DFT results

orthorhombic C3HfTa2 (space group #71), B incorporated on the C sublattice (site 2 of 2), 16.7% B doping / r2SCAN / DOS within ~0.4 eV of EF: 0.254 states/eV per atom
cubic InLaPt4 (space group #216), neutral In-on-Pt antisite defect, calculated in a cell of 24 atoms / PBEsol / avg. 1NN radial relaxation around the defect (+ outward, − inward): -0.009 Å / largest displacement magnitude among host-lattice atoms: 0.164 Å
rhombohedral AuPd(11-20) surface (space group #166), 7.1 Å thick / PET-OMat-S (machine-learned potential) / specific surface energy: 1.25 J m-2
monoclinic Cl2La2P2Sr (space group #9), neutral P interstitial, pure-element reservoirs, 28-atom supercell / WC (remark: doubtful: it includes the strain energy of another functional's geometry) / formation energy: 1.36 eV
trigonal ordered Mg0.5Cd0.5S (space group #156) / r2SCAN / unit-cell parameter a: 4.091 Å / lattice parameter c: 6.627 Å / theoretical density: 3.473 g/cm3 / average nearest-neighbour interatomic distance: 2.474 Å / shortest nearest-neighbor distance: 2.449 Å
tetragonal Ni3Si (space group #123), neutral Si vacancy, in-plane strain: +2% biaxial, plane: (001), cell size: 32 atoms, μ_Si at the Si-rich limit / PBEsol / formation energy: 4.11 eV
hexagonal Al5Ni2 (space group #194), neutral N interstitial, calculated in a cell of 28 atoms / r2SCAN / largest displacement magnitude among host-lattice atoms: 0.092 Å
hexagonal CrSi2(0001) surface, 10.5 Å thick / rSCAN / electron work function: 4.26 eV; vs observed: CrSi2 (P6222): work function = 3.78 eV